First-principles data

| Compound | Space group | Method | Result |
|---|---|---|---|
| NbO2F | Amm2, orthorhombic | r2SCAN meta-GGA | DOS effective mass md* of the conduction band 1.5 m₀; NC (300 K) 4.5e+19 per cm³; energy separation between the two lowest conduction bands 0.15 eV; hole effective mass 2.3 m₀; hole DOS mass mdh 8.6 m₀; effective DOS Nv (T = 300 K) 6.3e+20 per cm³ |
| Y2MnS4 | Cmc21, orthorhombic | r2SCAN meta-GGA | DOS effective mass md* of the conduction band 0.63 m₀; NC (300 K) 1.2e+19 per cm³; CB1–CB2 separation within the CBM spin channel 0.28 eV; hole effective mass 3.9 m₀; hole DOS mass mdh 5.0 m₀; effective DOS Nv (T = 300 K) 2.8e+20 per cm³ |